First-principles data

- gaseous SiH2(NEt2)2, name: bis(diethylamino)silane (BDEAS): ωB97X-D3(BJ) zero-point energy 8.131 eV